crystal, symmetry, case, method, result
BeZnSi2As4, I-4, C substitutional on As, hybrid DFT (HSE06), acceptor ionization energy (0/-) 0.05 eV; (0/-) level's depth below the conduction band minimum 1.71 eV
hafnium oxide, Pca2_1, pair made of a Sc substitutional on Hf and an O monovacancy, hybrid DFT (HSE06), (2+/+) level relative to the valence band maximum 0.40 eV; (2+/+) level's depth below the conduction band minimum 5.69 eV; (+/0) level relative to the valence band maximum 4.08 eV; donor ionization energy (+/0) 2.00 eV; acceptor ionization energy (0/-) 4.32 eV; (0/-) level's depth below the conduction band minimum 1.76 eV